Simulation summary

Mg2TaVO6 (P21/m) by r2SCAN+U -> ΔE_f -2.9 eV/atom
Bi2Sr (Cmcm) by r2SCAN+rVV10 -> ΔE_f -0.7 eV/atom
VNa6H8 (Fm-3m) by r2SCAN meta-GGA -> ΔE_f -0.3 eV/atom
InPdHfLi (F-43m) by r2SCAN meta-GGA -> ΔE_f -0.6 eV/atom
Ba3Al (Pnma) by r2SCAN meta-GGA -> ΔE_f -0.1 eV/atom
La6NiTe5 (C2/m) by r2SCAN+rVV10 -> ΔE_f -1.6 eV/atom
MgBiCsTe3 (P2_1/m) by r2SCAN+rVV10 -> ΔE_f -0.8 eV/atom
AuAg3F6 (P2_1/c) by r2SCAN meta-GGA -> ΔE_f -1.2 eV/atom
SnLa3S6 (Cmc2_1) by r2SCAN+rVV10 -> ΔE_f -2.0 eV/atom
Zn4ScBa3 (P4/mmm) by r2SCAN meta-GGA -> ΔE_f -0.1 eV/atom
BaCu2InS4 (I-42m) by r2SCAN meta-GGA -> ΔE_f -0.9 eV/atom
MnCoAs (P-62m) by r2SCAN meta-GGA -> ΔE_f -0.3 eV/atom
ZnMg2Sb2 (Ibam) by r2SCAN meta-GGA -> ΔE_f -0.3 eV/atom
SnGa2Au5La (P4/mmm) by r2SCAN meta-GGA -> ΔE_f -0.4 eV/atom
Al7Mn3Sc3Si5 (P6_3/mmc) by r2SCAN meta-GGA -> ΔE_f -0.5 eV/atom
C8H20N22O6 (P-1) by r2SCAN+rVV10 -> ΔE_f -0.1 eV/atom
GaIrRuSc (F-43m) by r2SCAN meta-GGA -> ΔE_f -0.7 eV/atom
Sc3PbB (Pm-3m) by r2SCAN meta-GGA -> ΔE_f -0.6 eV/atom
CdNa3Rb3Br8 (R-3m) by r2SCAN+rVV10 -> ΔE_f -1.7 eV/atom
C13H13NOS (Pc) by r2SCAN+rVV10 -> ΔE_f -0.1 eV/atom
K2PtC4N4Br2 (P2_1/c) by r2SCAN meta-GGA -> ΔE_f -0.3 eV/atom
Cr4Cu2CaBa4F28 (C2) by r2SCAN+U -> ΔE_f -3.3 eV/atom
PdCoCaGe2 (I-4m2) by r2SCAN meta-GGA -> ΔE_f -0.5 eV/atom
Y4AuSe3 (Cmmm) by r2SCAN meta-GGA -> ΔE_f -1.8 eV/atom
Au4Mn (C2/m) by r2SCAN meta-GGA -> ΔE_f -0.2 eV/atom
Pt5CdGe (P4/mmm) by r2SCAN meta-GGA -> ΔE_f -0.3 eV/atom
RhBiSe (P2_1/c) by r2SCAN meta-GGA -> ΔE_f -0.4 eV/atom
VPu3Li3S8 (R-3m) by r2SCAN meta-GGA -> ΔE_f -1.7 eV/atom
SnV4C2Se (P-6m2) by r2SCAN meta-GGA -> ΔE_f -0.5 eV/atom
TlRbCs2I4 (P2/m) by r2SCAN+rVV10 -> ΔE_f -1.5 eV/atom
PbHg2O4 (C2/m) by r2SCAN meta-GGA -> ΔE_f -0.6 eV/atom
NH4CaBr3 (Pnma) by r2SCAN+rVV10 -> ΔE_f -1.2 eV/atom